Calculated properties

Calculations on NbMo₆Cr (space group Amm2, orthorhombic) with r²SCAN yield a shear modulus μ of 114 GPa, an elastic modulus (E) of 296 GPa, a Poisson coefficient of 0.30, a theoretical density of 9.67 g cm⁻³, a bulk modulus (K) of 243 GPa and an A_U of 0.37. With r²SCAN, we obtain for Pa₂NHSe₂ (space group Ibam, orthorhombic) a magnetisation μ_0M of 0.21 T and a spin polarization P at the Fermi energy of 75 %.